## trigonal Br6 Cd1 Cs2 Hg1 (P-3m1, #164)
r2SCAN+rVV10 results
volume: 33.9 Å³/atom

## Lu2Cd3Sn3 (R-3m), wavelength: 633, thickness: 10
r2SCAN, for the best-conducting or the mean polarisation results
energy of the lowest plasmon for the best-conducting or the mean polarisation: 13.41 eV

## half-Heusler LiMgBi
HSE06 results
computed least direct gap: 1.07 eV
lab value: band gap = 0.4 eV (antifluorite type)

## rhombohedral Na5 Nb7 O24 Sr4 (R3, #146)
r²SCAN results
electronic permittivity by r2SCAN: 4.47

## RaPaO2N (P4/mbm)
r²SCAN results
formation energy: -2.91 eV/atom

## orthorhombic C4 Ni1 Y3 (Immm, #71)
r²SCAN results
volume: 13.7 Å³/atom

## rhombohedral Ca1 N2 Zr1 (R-3m, #166)
PET-OMAD, Reuss's bound at 300 K (on a structure that the potential relaxed and DFT didn't) results
Reuss bulk modulus at 300 K by a learned potential: 160 GPa

## NaSb3O4I2 (P1)
r²SCAN results
electronic permittivity by r2SCAN: 4.98

## NiP8 (P1)
r²SCAN results
formation energy: -0.03 eV/atom

## hexagonal In1 Mg3 (P63/mmc, #194)
r²SCAN results
net magnetic moment: 0.00 μB/atom

## triclinic F4 Li1 O1 Ta1 (P1, #1)
at 0 K, r2SCAN results
largest clamped Pockels coefficient r: 117.37 pm/V
clamped n³r in the best direction: 718.7 pm/V
largest clamped n³r over the permittivity along the field: 16.68 pm/V

## tetragonal Ni2 Pr1 Si2 (I4/mmm, #139), (103) slab, spin-restricted
r²SCAN results
work function: 3.83 eV

## tetragonal K1 Li1 Mg1 S2 (I-4m2, #119)
r2SCAN+rVV10 results
formation energy: -1.56 eV/atom

## trigonal C1 Ga2 Mo2 (P-3m1, #164)
r²SCAN results
density: 8.02 g/cm³
cohesive energy: 4.90 eV/atom
states at Fermi level: 0.741 per eV per atom

## cubic NiP2 (Pa-3)
r2SCAN+rVV10 results
net magnetic moment: 0.00 μB/atom

## rhombohedral S1 Se3 Sr4 (R-3m, #166)
HSE06 results
computed band gap: 3.09 eV